Cd3InCr8AsSe3S12 [P1] was studied in hybrid DFT (HSE06), where its calculated bandgap equals 1.37 eV.
Within r2SCAN+U+rVV10, W2MoO7 [P21/c] is found to have a calculated bandgap of 0.32 eV.
Within r2SCAN+U, AgFeMnO4 [P2/c] is found to have a calculated bandgap of 1.49 eV.
Within hybrid DFT (HSE06), AgF6Nb [Fm-3m] is found to have a calculated bandgap of 4.54 eV.
Within hybrid DFT (HSE06), GaMoO4 [C2/m] is found to have a calculated bandgap of 1.86 eV.
niobium dioxide [P-1] was studied in r2SCANh, where its calculated bandgap equals 0.75 eV. Measurements on NbO2 (I41/a) find a band gap of 0.88 eV.
Within r2SCAN+rVV10, BiC [C2/m] (remark: without spin-orbit coupling) is found to have a calculated bandgap of 0.00 eV.
RbFe12Si16O48 [C2] was studied in r2SCAN+U+rVV10, where its calculated bandgap equals 0.75 eV.
Within r2SCAN+rVV10, BiScSe3 [Pnma] is found to have a calculated bandgap of 1.34 eV.
SrRu2O4 [P42/mmc] was studied in DFT (r2SCAN), where its calculated bandgap equals 0.25 eV.
As2BaHg2O8 [P2_1/c] was studied in hybrid DFT (HSE06), where its calculated bandgap equals 3.21 eV.
Ba2SnTcO6 [P4/mmm] was studied in r2SCANh, where its calculated bandgap equals 1.63 eV.
CrF6W [R32] was studied in r2SCAN+U, where its calculated bandgap equals 2.32 eV.
BiCaK [P4/nmm] was studied in hybrid DFT (HSE06), where its calculated bandgap equals 1.48 eV.
Within r2SCAN+rVV10, Co2Mg3Zn [Fd-3m] is found to have a calculated bandgap of 0.00 eV.
Within hybrid DFT (HSE06), AgCaFS [P4/nmm] is found to have a calculated bandgap of 2.32 eV.